Task: estimate the PBEsol ΔSCF on r2SCAN+rVV10 geometries result for a surface O atom (bonded to Si, and to Al of the adsorbate; 0.5 Å below the adsorbate-free surface's top heavy atom) beside reacted AlEt3 (split into C4H10Al (on O) and C2H5 (on Si)) on SiO$_{2}$ (amorphous, Si-CH$_{3}$ coverage 4.1 nm⁻²) (adsorbed at an areal density of 0.69/nm²) (remark: its lab check passed, but had no case like this; one small patch, and a learned potential made the glass; other products may be lower).
Answer: binding energy E$_{b}$ of the oxygen 1s level with respect to the vacuum level of the surface without adsorbates (calibrated to one measured line) 536.35 eV and O 1s BE shift from the substrate signal -0.96 eV

Q: What does HSE06 ΔSCF on r2SCAN+rVV10 geometries give for a surface O atom (bonded to 3 Hf, and to Mo of the adsorbate; 1.1 Å below the adsorbate-free surface's top heavy atom) beside intact adsorbed MoF6 on hydroxylated monoclinic HfO2(-111), with 2.3 terminal OH and 2.3 bridging OH per nm² (coverage 0.76 per nm²) (remark: its lab check passed, but had no case like this; partly dissociated, with a bond stretched by over 18%)?
A: The binding energy E$_{b}$ of the oxygen 1s level with respect to the vacuum level of the surface without adsorbates (calibrated to one measured line) is 536.15 eV and the O 1s BE shift from the substrate signal is 0.95 eV.

Task: estimate the r2SCAN ΔSCF on r2SCAN+rVV10 geometries result for a surface O atom (bonded to H and 2 Al, and to Si of the adsorbate; donating 2 H bonds to O; 0.1 Å above the adsorbate-free surface's top heavy atom) beside intact adsorbed SiH2 on hydroxylated α-Al$_{2}$O$_{3}$(0001) surface with 15.3 bridging OH groups per nm² (adsorbed at an areal density of 0.73/nm²) (remark: its lab check passed, but had no case like this).
Answer: binding energy E$_{b}$ of the oxygen 1s level with respect to the vacuum level of the surface without adsorbates (calibrated to one measured line) 536.66 eV, O 1s BE shift from the substrate signal 2.42 eV, initial-state component of the O 1s binding energy shift with respect to the substrate line 2.07 eV and screening component of the substrate-referenced oxygen 1s binding-energy shift 0.35 eV